Computed values

crystal, symmetry, theory, remark, formation energy [eV atom⁻¹]
NbRuIrCo, #47, RPA@r²SCAN, -, -0.31
In5AsSb4, #160, hybrid DFT (HSE06), doubtful: it includes the strain energy of another functional's geometry, -0.24
YTlSe2, #194, DFT (PBEsol), -, -1.37
SrCaFe4Ge4, #65, DFT (r2SCAN), -, -0.27
Cu2HgIn2Se5, #8, DFT (r2SCAN), -, -0.49
Hf2Pt2ZnHg, #12, TM, -, -0.72
Ti2SeS, Imma, AM05, -, -1.28
ScAlGe, #139, DFT (r2SCAN), -, -0.65
CeTeH, P63/mmc, DFT (PBEsol), -, -1.09
CaIn2Sn2, #164, optB88-vdW, -, -0.27
CaAu2Sn2, I4/mmm, DFT (r2SCAN), -, -0.44
La3Y3In3Mg2Al, #44, MACE-MPA-0 (machine-learned potential), -, -0.39
Ca3Al2Se6, #146, PET-OMat-S (machine-learned potential), -, -1.35
IrPtGe, #189, SevenNet-l3i5 (machine-learned potential), -, -0.23
lithium stannate, #15, DFT (LDA), -, -2.08
MoV2TaC4, #25, hybrid DFT (HSE06), -, -0.40
Fe2Ni3Au, #123, rev-vdW-DF2, doubtful: it includes the strain energy of another functional's geometry, 0.04
SrTaNO2, P4mm, DFT (r2SCAN), -, -2.66
Cu3Al3SeS5, #157, optB88-vdW, doubtful: it includes the strain energy of another functional's geometry, -0.85
MgV2S5O, #8, DFT (r2SCAN), -, -1.13
CaAgO2, #12, DFT (PBEsol), -, -1.62
CrAlH6, #148, hybrid DFT (HSE06), -, 0.03
LaCN2Br, #11, r²SCAN+rVV10, -, -1.44
In4P2BiSb, #115, PET-OMAD-S (machine-learned potential), -, -0.05